| Compound | Case | Theory | Remark | Segregation energy from its most stable site in bulk Ir (negative if bound) [eV] |
|---|---|---|---|---|
| F migration along the Σ5 (210)[001] symmetric tilt grain boundary in fcc Ir | - | PBEsol | the same calculation in r2SCAN missed its lab check | -1.43 |
| In diffusion along the coincidence interface of Ir(111) with Ti-terminated TiN(111) | matched at 16:13 surface cells, rotated by 13.9°, TiN strained by 0.8% and 0.8% | r2SCAN | this method missed its lab check; an idealized interface; metastable, as the host can rebuild around the defect | -0.41 |